With DFT (r2SCAN), we obtain for orthorhombic Sc2SbSe [Pnma, No. 62] an average Bader volume per Sc atom of 12.0 Å^3, an average Bader volume per Sb atom of 39.7 Å^3 and an average Bader volume per Se atom of 29.9 Å^3. With DFT (r2SCAN), we obtain for LaAg2Ga [Amm2] an average Bader volume per La atom of 22.8 Å^3, an average Bader volume per Ag atom of 22.3 Å^3 and an average Bader volume per Ga atom of 20.2 Å^3. With DFT (r2SCAN), we obtain for tetragonal NiPtCu6 [P4/mmm, No. 123] an average Bader volume per Ni atom of 11.5 Å^3, an average Bader volume per Pt atom of 17.5 Å^3 and an average Bader volume per Cu atom of 10.9 Å^3. Calculations on monoclinic KCoSnO4 [P2/m, No. 10] with r2SCAN+U yield an average Bader volume per K atom of 19.0 Å^3, an average Bader volume per Co atom of 7.6 Å^3, an average Bader volume per Sn atom of 10.2 Å^3 and an average Bader volume per O atom of 14.2 Å^3. With DFT (r2SCAN), we obtain for hexagonal Sc3Ni11Ge4 [P63/mmc, No. 194] an average Bader volume per Sc atom of 10.3 Å^3, an average Bader volume per Ni atom of 12.9 Å^3 and an average Bader volume per Ge atom of 15.0 Å^3. Calculations on monoclinic Sr3In2Sn4 [C2/m, No. 12] with DFT (r2SCAN) yield an average Bader volume per Sr atom of 21.6 Å^3, an average Bader volume per In atom of 29.5 Å^3 and an average Bader volume per Sn atom of 43.0 Å^3. With DFT (r2SCAN), we obtain for tetragonal Y3ScAu4 [P4/mmm, No. 123] an average Bader volume per Y atom of 15.5 Å^3, an average Bader volume per Sc atom of 11.2 Å^3 and an average Bader volume per Au atom of 29.7 Å^3. With DFT (r2SCAN), we obtain for tetragonal Sr4SnP [P4/mmm, No. 123] an average Bader volume per Sr atom of 24.5 Å^3, an average Bader volume per Sn atom of 72.5 Å^3 and an average Bader volume per P atom of 52.0 Å^3. Calculations on Sr3Y3ScTe8 [R-3m] with r2SCAN+rVV10 yield an average Bader volume per Sr atom of 20.1 Å^3, an average Bader volume per Y atom of 16.9 Å^3, an average Bader volume per Sc atom of 12.8 Å^3 and an average Bader volume per Te atom of 47.4 Å^3. With DFT (r2SCAN), we obtain for trigonal Li2Pd(IO3)6 [P3, No. 143] an average Bader volume per Li atom of 3.2 Å^3, an average Bader volume per Pd atom of 10.8 Å^3, an average Bader volume per I atom of 16.3 Å^3 and an average Bader volume per O atom of 15.4 Å^3. Calculations on tetragonal Fe5Pt [P4/mmm, No. 123] with DFT (r2SCAN) yield an average Bader volume per Fe atom of 11.4 Å^3 and an average Bader volume per Pt atom of 18.1 Å^3. Calculations on monoclinic ordered Rb1.5K0.5O [C2/m, No. 12] with r2SCAN+rVV10 yield an average Bader volume per Rb atom of 26.4 Å^3, an average Bader volume per K atom of 20.6 Å^3 and an average Bader volume per O atom of 21.7 Å^3.